At the r2SCAN meta-GGA level, an O atom (neighbours Ga at 1.74 Å (which has 3 O), Zn at 1.95 Å (4 O), Zn at 2.00 Å (4 O); 3.03 Å from the defect) at an O vacancy (charge +2; the missing O was bonded to 1 In, 1 Ga and 1 Zn; nearest metals Zn at 2.2 Å, Ga at 2.5 Å, In at 2.7 Å, Ga at 3.2 Å and In at 3.4 Å) in a-InGaZnO4 obtained at a quenching rate of 3 K ps⁻¹ (remark: not checked against measurements; a learned potential made the glass; without the cell's charged background, about 0.2 eV higher per unit of positive charge; with the core hole its sign may differ) shows an initial-state O 1s core-level shift (CLS) from the mean O binding energy in the defect-free film of 0.42 eV and an initial-state chemical shift of the O 1s XPS binding energy from the same atom's defect-free value of 0.86 eV.